* AlN(10-10), with one OH on each top Al and one H on each top N, after adsorbing 8.6 HF per nm², 0.93 nm² slab cell: r2SCAN+rVV10 (remark: a rebuilt layer, which a real surface needn't reach; the starting surface has a lower form) Q_Bader (mean, before modification) of surface Al that ends up bonded to 1 added F 2.52 e, Q_Bader (mean, after modification) of surface Al bonded to 1 added F 2.55 e, average backbond length to N before the modification for surface Al bound to 1 of the added F (intact backbonds only) 1.893 Å, mean d(Al–N) of intact back bonds, post-modification, surface Al with 1 added F 1.951 Å